Calculated properties

HSE06 gives a disordered solid solution of CaFe0.5Ni0.5Si2O6 [C2/c] a theoretical band gap of 3.55 eV.
r2SCAN predicts that the (10-10) surface of Zr9Mo4B [P63/mmc] (ending in 2 Zr over 2 Zr and B) has a tensile surface stress averaged over directions of 0.8 N/m.
r2SCAN gives tin tetrafluoride (100) [I41/amd] (outermost layer F, subsurface SnF2, from the bulk band edges) an electron affinity of 7.31 eV.
r2SCAN with HSE06 band edges predicts that La on Ca's site in CaSi(BO3)2 [R-3] has a transition level above valence band (+1/0) of 6.52 eV, a transition level below conduction band (+1/0) of 1.33 eV, a transition level above valence band (0/-1) of 6.75 eV, a transition level below conduction band (0/-1) of 1.10 eV, a transition level above valence band (-1/-2) of 7.21 eV and a transition level below conduction band (-1/-2) of 0.64 eV.
r2SCAN predicts that AsCo2NY (112) [Cmcm] (outermost layer CoAs, subsurface YCo) has an outer atoms move out from slab middle (As) of 0.27 Å and an outer atoms move out from slab middle (Co) of -0.33 Å.
HSE06 predicts that the (11-1) surface of α-NiMoO4 [C2/m] (ending in 2 O over O, from the bulk band edges) has an electron affinity of 3.69 eV.
r2SCAN gives Ir at infinite dilution in WC-type niobium mononitride (remark: it replaces Nb; with a chemical potential of -1.63 eV for the replaced atom) a heat of solution from its element of 3.16 eV.
r2SCAN gives La2PdPtZn4 (102) [Amm2] (outermost layer a half layer of La, subsurface La, Zn and Pt and, on the other side, outermost layer a half layer of La, subsurface Zn and PdZn) a mean surface energy of 1.22 J/m² and a mean tensile surface stress averaged over directions of 1.1 N/m.